Si$_{0.5}$Ge$_{0.5}$(100):OH,H with OH on Si and H on Ge in each dimer, alternating sides along the row, reaction O-H* + MoO2Cl2 → O-MoO2Cl* + HCl at a full inhibitor layer of (dimethylamino)trimethylsilane (bound by SiMe3(NMe2) + H* → SiC3H9* + C2H7N; 3.3 per nm²), less one molecule per cell,, simulation cell cross-section 1.22 nm² by r2SCAN+rVV10 (remark: not checked against measurements; one random arrangement of the alloy) -> transition-state energy relative to the separated reactants -0.12 eV, energy barrier with respect to the adsorbed state 0.72 eV, inhibitor-induced shift in transition-state energy (inhibited minus uninhibited surface, each at its best site) 0.13 eV, ΔE, separated reactants → adsorbed products -0.32 eV, ΔE$_{r}$ for non-interacting reactants going to non-interacting products -0.15 eV
wurtzite CoO(0001) with 5.7 bridging OH per nm² (a model of cobalt's native oxide), H2O adsorbed on a full inhibitor layer of (dimethylamino)trimethylsilane (bound by SiMe3(NMe2) + H* → SiC3H9* + C2H7N; 2.8 per nm²), 1.40 nm² cell by r2SCAN+rVV10 (remark: includes a rearrangement of the surface) -> change in the cell's dipole moment on adsorption (positive if its positive end points outward) -0.23 e Å, zero-point correction to the adsorption energy, ΔE$_{ZPE}$ 0.12 eV, harmonic-limit adsorption entropy at 250 °C, 1 bar -163 J/(mol K)
a-HfO$_{2}$ surface covered with fluorine at 6.7 atoms/nm², reaction Ru(tmm)(CO)3 → Ru(tmm)(CO)2* + CO (Ru(tmm)(CO)3 = tricarbonyl(trimethylenemethane)ruthenium) at a full inhibitor layer of butanethiol (bound by BuSH + F* → C4H9S* + HF; 4.2 per nm²), surface cell area 1.19 nm², p = 10 Pa by transition-state theory on optB88-vdW//r2SCAN+rVV10 (remark: not checked against measurements; a higher saddle may lie on the way; a surface atom is drawn up, over an unknown barrier; an unconfirmed saddle; one patch of a glass that a learned potential made; the slab has a lower form; with estimated vibrations) -> decadic logarithm of the rate coefficient in s⁻¹ for reaction out of the adsorbed state at 250 °C -16.1
clean Mo(110) surface, reaction C11H19O2* + H2 → Hthd + H* at a full inhibitor layer of 2,2,6,6-tetramethyl-3,5-heptanedione (enol) (bound by Hthd → C11H19O2* + ½ H2; 1.3 per nm²), simulation cell cross-section 1.54 nm² by r2SCAN+rVV10 -> d$_{TS}$(H–O) of the bond formed in the reaction 1.23 angstrom, H-H distance at the transition state, for a bond that the reaction breaks 2.99 angstrom, smallest of the 4 scissile carbon–molybdenum bond distances at the transition state 2.18 angstrom, longest carbon–molybdenum distance in the transition state among the 4 such bonds broken in the reaction 2.50 angstrom, smallest of the 5 scissile oxygen–molybdenum bond distances at the transition state 2.10 angstrom, longest oxygen–molybdenum distance in the transition state among the 5 such bonds broken in the reaction 2.83 angstrom
pristine amorphous Al$_{2}$O$_{3}$, reaction [C6H6N]* + Ru(tmm)(CO)3 → [C6H6N]Ru(tmm)(CO)2* + CO (Ru(tmm)(CO)3 = tricarbonyl(trimethylenemethane)ruthenium) at a full inhibitor layer of aniline (bound by aniline → C6H6N* + H*; 2.7 per nm²), less one molecule per cell,, surface cell area 1.11 nm², p = 10 Pa by transition-state theory on r2SCAN+rVV10 (remark: not checked against measurements; from a constrained structure, not a true saddle; one patch of a glass that a learned potential made; with estimated vibrations) -> common logarithm of the net per-site reaction rate in s⁻¹ at 150 °C, competition from other reactions ignored -20.6, common logarithm of the net per-site reaction rate in s⁻¹ at 250 °C, competition from other reactions ignored -16.5, common logarithm of the net per-site reaction rate in s⁻¹ at 350 °C, competition from other reactions ignored -13.8
Cl-covered Cu(100) (θ = 0.5 ML, fourfold hollow, c(2×2)), reaction Mo(CO)6 → Mo(CO)5* + CO* (and then CO leaves to the gas), surface cell area 1.01 nm², p = 10 Pa by transition-state theory on r2SCAN+rVV10 (remark: this method missed its lab check on sticking probabilities; an upper limit) -> common logarithm of the net per-site reaction rate in s⁻¹ at 150 °C, competition from other reactions ignored -12.6, common logarithm of the net per-site reaction rate in s⁻¹ at 250 °C, competition from other reactions ignored -10.1, common logarithm of the net per-site reaction rate in s⁻¹ at 350 °C, competition from other reactions ignored -8.3, common logarithm of the net per-site reaction rate in s⁻¹ at 450 °C, competition from other reactions ignored -7.0
Si(100)-(2×1), with one OH and one H on each dimer, and every OH on the same side of the row, reaction O-H* + HfCp(NMe2)3 → O-Hf(NMe2)3* + CpH (HfCp(NMe2)3 = (cyclopentadienyl)tris(dimethylamido)hafnium), 1.18 nm² cell by rev-vdW-DF2//r2SCAN+rVV10 (remark: r2SCAN+rVV10 missed its lab check on barriers; a higher saddle may lie on the way; a lower path may exist) -> energy barrier with respect to the adsorbed state 0.96 eV, transition-state energy relative to the separated reactants 0.08 eV
clean Co(0001) surface, bis(ethylcyclopentadienyl)ruthenium adsorbed on a full inhibitor layer of trimethoxy(propyl)silane (bound by Si(nPr)(OMe)3 → SiC6H15O3* + ½ H2; 1.4 per nm²), less one molecule per cell,, simulation cell cross-section 1.47 nm² by optB88-vdW//r2SCAN+rVV10 (remark: not checked against measurements) -> E$_{ads}$ of the molecule (negative = bound) -1.15 eV
bare Ru(0001), reaction [C8H17S]* + HfCp(NMe2)3 → NMe2* + [C8H17S]Hf(C5H5)(NMe2)2 (HfCp(NMe2)3 = (cyclopentadienyl)tris(dimethylamido)hafnium) at a full inhibitor layer of 1-octanethiol (bound by OctSH → C8H17S* + ½ H2; 5.7 per nm²), less one molecule per cell,, 1.57 nm² cell by optB88-vdW//r2SCAN+rVV10 (remark: not checked against measurements; from a constrained structure, not a true saddle; the reference layer relaxed to a lower form) -> transition-state energy relative to the separated reactants 5.19 eV, energy barrier with respect to the adsorbed state 6.00 eV
bare TiN(100), reaction C3H7O* + H2 → iPrOH + H* at a full inhibitor layer of isopropanol (bound by iPrOH → C3H7O* + ½ H2; 5.0 per nm²), 1.78 nm² cell by r2SCAN+rVV10 (remark: the reference surface relaxed to a lower form) -> d$_{TS}$(H–O) of the bond formed in the reaction 1.21 angstrom, H-H distance at the transition state, for a bond that the reaction breaks 1.03 angstrom, d$_{TS}$(O–Ti) of the bond cleaved in the reaction 2.05 angstrom, lower limit of the transition-state imaginary frequency 822 cm⁻¹, ZPE contribution to the energy of the transition state measured from the separated reactants 0.11 eV
bare W(110), reaction HfI4 → HfI4* (between the inhibitors) at a full inhibitor layer of (dimethylamino)trimethylsilane (bound by SiMe3(NMe2) → SiC5H14N* + ½ H2; 2.0 per nm²), 1.48 nm² cell, gas at 10 Pa by transition-state theory on optB88-vdW//r2SCAN+rVV10 (remark: not checked against measurements; from a constrained structure, not a true saddle; other bonds change too; the inhibitors move aside, over an unknown barrier; the top may be a constrained point on the way into the layer; with estimated vibrations) -> common logarithm of the net per-site reaction rate in s⁻¹ at 250 °C, competition from other reactions ignored 2.3, common logarithm of the net per-site reaction rate in s⁻¹ at 350 °C, competition from other reactions ignored 1.7
clean Ta(110) surface, (dimethylamino)trimethylsilane adsorbed, simulation cell cross-section 1.23 nm² by r2SCAN+rVV10 -> nearest-neighbour distance from the molecule's N to surface Ta 2.39 angstrom, maximum adsorption-induced Si–N bond stretching in the molecule 6 %, q$_{Bader}$ of the adsorbed molecule -0.13 e
amorphous SiO$_{2}$ (4.1 OH per nm²) after chemisorption of cyclopentadienylcobalt dicarbonyl as O-Co(CO)$_{2}$* at O-H* sites with release of CpH, reaction Co(CO)2* + H2 → Co(CO)(H2)* + CO, surface cell area 1.45 nm², p = 10 Pa by transition-state theory on optB88-vdW//r2SCAN+rVV10 (remark: not checked against measurements; one patch of a glass that a learned potential made; the precursor's own reaction is doubtful; the slab has a lower form) -> Arrhenius-form activation energy for release of the gaseous product from the surface at 250 °C 0.22 eV, base-10 logarithm of the product desorption rate constant in s⁻¹ at 250 °C 12.3
Ru(0001) surface covered by disordered RuO$_{2}$ with 3.8 OH/nm² (Ru native-oxide model), reaction O-H* + Ru(tmm)(CO)3 → O-Ru(CO)3(tmm·H)* (Ru(tmm)(CO)3 = tricarbonyl(trimethylenemethane)ruthenium) at a full inhibitor layer of pyridine (bound by pyridine → pyridine*; 1.9 per nm²), less one molecule per cell,, simulation cell cross-section 1.57 nm² by rev-vdW-DF2//r2SCAN+rVV10 (remark: not checked against measurements; from a constrained structure, not a true saddle; its electronic state is in doubt; one patch of a glass that a learned potential made; the true top may be higher) -> transition-state energy relative to the separated reactants 0.05 eV, inhibitor-induced shift in transition-state energy (inhibited minus uninhibited surface, each at its best site) -0.06 eV
hydroxylated wurtzite ZnO(0001) (5.6 bridging OH/nm²), reaction MoCl5 → MoCl4* + Cl* at a full inhibitor layer of aniline (bound by aniline + OH* → C6H6N* + H2O; 4.9 per nm²), simulation cell cross-section 1.44 nm² by HSE06-D3(BJ)//r2SCAN+rVV10 (remark: not checked against measurements; a structure isn't fully relaxed; from a constrained structure, not a true saddle; the adsorbed precursor is ionized, so this holds only at about one per cell; the polar slab has an unscreened field) -> energy barrier with respect to the adsorbed state 7.35 eV
clean c-TaN(100), distorted, inhibitor layer of ethanol (bound by EtOH → C2H5O* + ½ H2), simulation cell cross-section 1.54 nm² by r2SCAN+rVV10 (remark: this method missed its lab check on layers' densities and losses; its electronic state is in doubt) -> θ$_{sat}$, until sites run out or further molecules gain over 0.9 eV less than the first 7.8 molecules per nm²